First-principles data

aluminium nitride, vacancy–gallium defect pair (VN–GaAl), charge -2, spin 1/2, about Cs symmetry, nucleus: N with 3 Al at 1.85 to 1.86 Å and 1 Ga at 2.06 Å, 4.3 Å from the atom with the most spin, mean of 2 alike by r2SCAN on HSE06 geometries → ¹⁴N nuclear quadrupole coupling constant 0.76 MHz, N↑ − N↓ in the atom's Voronoi cell 0.024 electrons
amorphous As2Se3, reaction Se-Se + H2 → Se-H + H-Se of one molecule with one Se-Se bond, at one 2.37 Å bond picked for a low transition state, with the attacked Se bonded to 1 Se and 1 As, and the leaving Se to 1 Se and 1 As at an angle of 86° to the bond by r2SCAN on r2SCAN+rVV10 geometries (remark: barely checked against measurements; a learned potential made the glass; other bonds change too; probably about 0.2 eV too low, to judge by coupled cluster on molecules) → saddle-point energy (isolated molecule + pristine glass taken as zero) 1.42 eV, E_a (from the molecule's lowest state next to the bond) 1.27 eV
antiferrodistortive strontium titanium trioxide, osmium-for-titanium substitution (OsTi), μ_tot(q = +1) = 3 μB, μ_tot(q = 0) = 2 μB by DD-r2SCAN + one-dimensional multiphonon theory with HSE06 coupling (remark: the carrier changes its orbital on the way; depends on the cell's size; may include a distortion of the host itself; other routes probably dominate; such values missed their lab check badly, and real capture can be far faster) → hole capture cross section by direct multiphonon emission at 300 K for the defect in charge state 0 2e-24 cm²
tetragonal BaTiO3 in P4mm, Pd on Ti's site by r²SCAN (remark: the perfect host is probably unstable at 0 K; the spin is unsure) → unpaired electron count at charge 0 0.0, unpaired electron count at charge -1 1, unpaired electron count at charge -2 2, m_loc(Pd), q = -1, PAW-sphere projection 0.62 μB, m_loc(Pd), q = -2, PAW-sphere projection 1.32 μB
bare CoSi2(111), ending in a Si-Co-Si trilayer, ordered monolayer of the amine C10H6F17N (R-NH2 → RNH2*, R = 1H,1H,2H,2H-perfluorodecyl) by optB88-vdW on rev-vdW-DF2 geometries (remark: this kind of calculation missed its lab check) → surface density that minimises the energy per adsorbed molecule (2.34, 2.73 and 3.28 compared) 2.34 molecules/nm²
amorphous SiO2 film with Mo(110) top and bottom electrodes and 1.8 × 10¹⁴ cm⁻² of extra oxygen, O atom (bonded to 1 Si at 1.57 Å and 1 La at 2.24 Å with an angle of 120°; bonded to the added La; 3.5 Å into the amorphous SiO2 from the electrode's outer plane) at La on Si's site (3.9 Å into the amorphous SiO2 from the electrode's outer plane) in a stack by r2SCAN ΔSCF (remark: atoms' shifts narrowly missed their lab check; one small model of the interface; the stack has a lower, rebuilt form; includes a wider rearrangement of the stack; atoms move off their sites) → ΔBE (O 1s, same atom, with defect minus without) -2.49 eV
the reaction Ru(C6H6)(chd)* + O* → Ru(chd)* + cyclo[CH(O)CHCHCHCHCH]* on Ru(0001) precovered with 7.5 O per nm², 1.59 nm² cell, chd: 1,3-cyclohexadiene by rev-vdW-DF2 (remark: this method missed its lab check on clean surfaces' barriers; the path may rise further; only an estimate, as no saddle converged) → E_act vs. separately adsorbed reactants 0.94 eV
monoclinic HfO2 in P21/c, Sr on Hf's site next to interstitial Li, net spin 1 μB at charge 0 and 0 μB at charge -1, in a metastable form at charge -1 by HSE06 (remark: one charge is never the lowest (negative U); from an extrapolated curve; such barriers missed their lab check, and real ones can be far lower) → electron capture barrier from Marcus theory (initial charge state 0) 1.78 eV